With PBEsol on HSE06 geometries, we obtain for oxygen incorporated on the nitrogen sublattice neighboring aluminum incorporated on the boron sublattice (ON–AlB) in hexagonal boron nitride (at the measured lattice, charge 0, spin 1/2, about Cs symmetry, nucleus: B with 3 N at 1.44 to 1.45 Å, 2.56 Å from the atom with the most spin, mean of 2 alike) a ¹¹B Fermi contact term A$_{iso}$ of -0.28 MHz, a b(¹¹B) (A∥ = a + 2b) of -1.26 MHz, a nuclear quadrupole coupling constant of ¹¹B of 3.35 MHz and a net spin within the atom's Voronoi cell of 0.024 electrons.